When tin replacing bismuth (SnBi) in Bi1 Li2 Nb1 O6 (R3̄) (25% Sn substitution) is calculated with LDA, the calculated maximum bandgap in the neighbourhood of the Fermi energy is 1.663 eV and the calculated energy of the lowest unoccupied state relative to the highest occupied state is 0.000 eV.
We ran GGA-PBE on boron subphosphide (R3̄m) and found that its calculated maximum bandgap in the neighbourhood of the Fermi energy is 2.518 eV and its calculated energy of the lowest unoccupied state relative to the highest occupied state is 2.518 eV. Experiment gives it a band gap of 3.3 eV (300 K, indirect).
We ran PBEsol0 on niobium replacing tungsten (NbW) in Mo1 Te4 W1 (P6̄m2) (1-in-4 replacement) (remark: doubtful: the moment doesn't fit the electron count, so bands are partly filled on this k-mesh) and found that its calculated maximum bandgap in the neighbourhood of the Fermi energy is 0.838 eV, its calculated energy of the lowest unoccupied state relative to the highest occupied state is 0.000 eV, its net spin magnetisation per cell is 0.500 μB and its largest on-site spin moment is 0.101 μB.
When a neutral oxygen vacancy defect (VO) (next to 2 Ta) in K2 Nb1 O6 Ta1 (P4/mmm) (30 atoms/cell) is calculated with GGA-PBE (remark: doubtful: the moment doesn't fit the electron count, so bands are partly filled on this k-mesh), the calculated maximum bandgap in the neighbourhood of the Fermi energy is 1.777 eV and the calculated energy of the lowest unoccupied state relative to the highest occupied state is 0.000 eV. In experiments on undoped KTa0.5Nb0.5O3 (alloy), the band gap is 3.6 eV.
When neutral antisite selenium on the germanium sublattice (SeGe) in a sheet of germanium diselenide (36 atoms/cell) is calculated with HSE, the calculated maximum bandgap in the neighbourhood of the Fermi energy is 1.402 eV and the calculated energy of the lowest unoccupied state relative to the highest occupied state is 1.402 eV.
We ran HSE on indium arsenide (P3m1) and found that its calculated maximum bandgap in the neighbourhood of the Fermi energy is 0.604 eV and its calculated energy of the lowest unoccupied state relative to the highest occupied state is 0.604 eV. In experiments on InAs (phase not stated), the band gap is 0.36 eV (300 K, thermal band gap).
When α-BaSnP₂O₈ is calculated with r2SCAN+rVV10, the calculated maximum bandgap in the neighbourhood of the Fermi energy is 4.829 eV and the calculated energy of the lowest unoccupied state relative to the highest occupied state is 4.829 eV. In the lab, BaSnP2O8 (C2/m) shows an optical gap of 3.65 eV (UV absorption edge, UV-Vis absorption).
When Cd1 S2 Zn1 (P3m1) is calculated with HSE, the calculated maximum bandgap in the neighbourhood of the Fermi energy is 2.644 eV and the calculated energy of the lowest unoccupied state relative to the highest occupied state is 2.644 eV.
We ran r²SCAN on potassium replacing barium (KBa) (9-fold site) in Ba4 O10 Pt1 Ti2 (Cmce) (1-in-8 replacement) and found that its calculated maximum bandgap in the neighbourhood of the Fermi energy is 2.430 eV and its calculated energy of the lowest unoccupied state relative to the highest occupied state is 0.000 eV.
When a neutral zinc vacancy defect (VZn) (3-fold site) in Ge1 O4 Zn3 (R3m) (32 atoms/cell) is calculated with HSE06@PBE, the calculated maximum bandgap in the neighbourhood of the Fermi energy is 1.890 eV and the calculated energy of the lowest unoccupied state relative to the highest occupied state is 1.890 eV.
We ran r²SCAN on gallium replacing silicon (GaSi) in cubic perovskite strontium metasilicate (1-in-8 replacement) and found that its calculated maximum bandgap in the neighbourhood of the Fermi energy is 3.721 eV and its calculated energy of the lowest unoccupied state relative to the highest occupied state is 0.000 eV.
When a neutral As vacancy (site 4 of 7) in Ga4Al3As7 (Cm) (28-atom cell) is calculated with LDA, the calculated maximum bandgap in the neighbourhood of the Fermi energy is 0.260 eV and the calculated energy of the lowest unoccupied state relative to the highest occupied state is 0.000 eV.
We ran HSE on a neutral Se vacancy (site 3 of 4) in Cd3SSe2 (Cm) (36-atom cell) and found that its calculated maximum bandgap in the neighbourhood of the Fermi energy is 2.276 eV and its calculated energy of the lowest unoccupied state relative to the highest occupied state is 2.276 eV.
We ran HSE on a neutral oxygen vacancy defect (VO) (site 4 of 6) in Mg3 O8 Zn5 (Cm) (32 atoms/cell) and found that its calculated maximum bandgap in the neighbourhood of the Fermi energy is 3.005 eV and its calculated energy of the lowest unoccupied state relative to the highest occupied state is 3.005 eV.
We ran r2SCAN+rVV10 on a neutral oxygen vacancy defect (VO) (site 1 of 2) in Hf1 O8 Si2 Zr1 (I4̄m2) (36 atoms/cell) and found that its calculated maximum bandgap in the neighbourhood of the Fermi energy is 3.199 eV and its calculated energy of the lowest unoccupied state relative to the highest occupied state is 3.199 eV.
We ran GGA-PBE on neutral antisite tin on the hafnium sublattice (SnHf) (8-fold site) in Hf2 O8 Si1 Sn1 (I4̄m2) (24 atoms/cell) and found that its calculated maximum bandgap in the neighbourhood of the Fermi energy is 2.432 eV and its calculated energy of the lowest unoccupied state relative to the highest occupied state is 2.432 eV.
When C3 Si2 Ti1 (P6₃mc) is calculated with HSE, the calculated maximum bandgap in the neighbourhood of the Fermi energy is 1.878 eV and the calculated energy of the lowest unoccupied state relative to the highest occupied state is 1.878 eV.
When a neutral O vacancy in BNbO4 (I41/amd) (36-atom cell) is calculated with GGA-PBEsol, the calculated maximum bandgap in the neighbourhood of the Fermi energy is 1.915 eV and the calculated energy of the lowest unoccupied state relative to the highest occupied state is 0.186 eV.
When Mo2 S1 Se1 Te2 (Cm) is calculated with PBE0, the calculated maximum bandgap in the neighbourhood of the Fermi energy is 1.614 eV and the calculated energy of the lowest unoccupied state relative to the highest occupied state is 1.614 eV.
We ran HSE on a neutral Al-on-As antisite (site 1 of 2) in Al6SbAs5 (P31m) (36-atom cell) (remark: doubtful) and found that its calculated maximum bandgap in the neighbourhood of the Fermi energy is 0.926 eV and its net spin magnetisation per cell is 2 μB.
We ran r2SCANh on nitrogen replacing carbon (NC) (site 2 of 3) in 6H-silicon carbide (P6₃mc) (4.17% N substitution) (remark: doubtful) and found that its calculated maximum bandgap in the neighbourhood of the Fermi energy is 1.917 eV, its net spin magnetisation per cell is 0.500 μB and its largest on-site spin moment is 0.009 μB. Experimentally, undoped SiC (6H, P63mc) has a band gap of 2.86 eV (300 K).
We ran SCAN on Ge1 O4 Sn1 (Cmmm) and found that its calculated maximum bandgap in the neighbourhood of the Fermi energy is 1.568 eV and its calculated energy of the lowest unoccupied state relative to the highest occupied state is 1.568 eV.
When Cd1 Te2 Zn1 (I4̄2d) is calculated with HSE, the calculated maximum bandgap in the neighbourhood of the Fermi energy is 1.873 eV and the calculated energy of the lowest unoccupied state relative to the highest occupied state is 1.873 eV.
We ran HSE03 on zirconium replacing titanium (ZrTi) in B2 Mg1 O6 Ti1 (R3̄) (1-in-4 replacement) and found that its calculated maximum bandgap in the neighbourhood of the Fermi energy is 4.147 eV and its calculated energy of the lowest unoccupied state relative to the highest occupied state is 4.147 eV.